With r2SCAN, we obtain for Pt6Se (space group R-3m, #166) an electronic DOS in a window of about ±0.2 eV centered on the Fermi energy of 0.617 states/eV per atom.